DFT results

InTe [Fm-3m], Ge substituting for In, 1 in 16 by MS-B86bl → DOS within ~0.4 eV of EF 0.425 states/eV per atom
Pb₆S₂Te₃Se [#8] by vdW-DF-cx (remark: doubtful) → mh* (harmonic average over directions) 0.111 mₑ
Sr₂CoOsO₆ [#87], (100) face, 8.2 Å film by HSE06 → DOS within ~0.2 eV of EF 0.166 states/eV per atom, spin polarisation of the electronic states near the Fermi level 100 %, maximum local spin moment 2.900 Bohr magnetons
MoPtPd, (110)-cut slab, about 11 Å thick (on the ordered crystal's own axes), with Ni for the outermost Pd by SG4 → theoretical VBM–CBM gap 0.00 eV
ScGa₃Al₃N₇ [#8], neutral interstitial H atom (Hᵢ), 42-atom cell, from the pure elements by LDA (remark: doubtful: it includes the strain energy of another functional's geometry) → energy of formation 1.77 eV
In₃GaPSb₃ [#8], (010) face, 4.4 Å film by PBEsol → electron affinity (EA) 3.72 eV
Mg4Ag3Ga [P4/mmm] by HSE06 → DOS within ~0.4 eV of EF 0.274 states/eV per atom
ordered Mg₀.₅Hg₀.₅S [#1] by HSE06 → theoretical max. energy gap near EF 2.046 eV, theoretical energy of the lowest unoccupied state relative to the highest occupied state 2.046 eV
SrRuGe₃ [#194], (112̄0) face, 12.3 Å film by PET-OMat-S (machine-learned potential) → specific surface energy 0.85 J/m²
YPd5Al2 [I4/mmm] by r2SCAN → DOS within ~0.2 eV of EF 0.260 states/eV per atom
Rh₇In [#225], neutral missing In atom (V_{In}), 32-atom cell, In-rich by PBEsol → energy of formation 2.53 eV
BaCaZn₂Sn₂ [#8] by r2SCAN → theoretical VBM–CBM gap 0.00 eV